{"formula": "tetragonal Ba3MnTa4O15", "sg": "P4/mbm, no. 127", "xc": "r2SCAN+U", "unsigned quadrupole coupling constant (QCC) of Ta [MHz]": 475, "max. NQR freq. (Ta) [MHz]": 99.1}
{"formula": "tetragonal Ni9Ge2As", "sg": "P4/mmm, no. 123", "xc": "r²SCAN", "unsigned quadrupole coupling constant (QCC) of As [MHz]": 6.48, "max. NQR freq. (As) [MHz]": 3.24}
{"formula": "ZrNiB4", "sg": "Pbam", "xc": "r²SCAN", "unsigned quadrupole coupling constant (QCC) of Ni [MHz]": 13.5, "max. NQR freq. (Ni) [MHz]": 6.80}
{"formula": "tetragonal ScVCu4Zn2", "sg": "P4/mmm, no. 123", "xc": "r²SCAN", "unsigned quadrupole coupling constant (QCC) of V [MHz]": 0.671, "max. NQR freq. (V) [MHz]": 0.144, "Cu-site V_zz [×10²¹ V/m²]": -0.78, "Cu-site field-gradient asymmetry parameter": 0.71, "unsigned quadrupole coupling constant (QCC) of Cu [MHz]": 4.17, "max. NQR freq. (Cu) [MHz]": 2.25}
{"formula": "orthorhombic Ta2Pd8Al", "sg": "Immm, no. 71", "xc": "r²SCAN", "unsigned quadrupole coupling constant (QCC) of Al [MHz]": 6.31, "max. NQR freq. (Al) [MHz]": 1.70}
{"formula": "orthorhombic LaHf2CuP4", "sg": "Cmcm, no. 63", "xc": "r²SCAN", "unsigned quadrupole coupling constant (QCC) of Hf [MHz]": 129, "max. NQR freq. (Hf) [MHz]": 26.7, "Cu-site V_zz [×10²¹ V/m²]": 1.79, "Cu-site field-gradient asymmetry parameter": 0.99, "unsigned quadrupole coupling constant (QCC) of Cu [MHz]": 9.54, "max. NQR freq. (Cu) [MHz]": 5.50}
{"formula": "triclinic C12H20CoN2O12", "sg": "P-1, no. 2", "xc": "r2SCAN+U+rVV10", "unsigned quadrupole coupling constant (QCC) of Co [MHz]": 103, "max. NQR freq. (Co) [MHz]": 21.4}
{"formula": "C14H19NO", "sg": "Pc", "xc": "r2SCAN+rVV10", "unsigned quadrupole coupling constant (QCC) of N [MHz]": 4.44, "max. NQR freq. (N) [MHz]": 3.66}